First-principles data

According to r²SCAN on r²SCAN+rVV10 geometries, a B atom (bonded to 3 C, and to 3 Ru of the surface) of intact adsorbed BMe3 on bare Ru(0001) surface (adsorbed at an areal density of 0.99/nm²) has a Q<sub>Bader</sub> of B (ground state) of 1.69 e, a q<sub>Bader</sub>(B) with the core hole (hole charge included) of -0.06 e and an adsorbate's uptake of Bader electrons in response to core ionisation (overstates the charge transfer) of 0.91.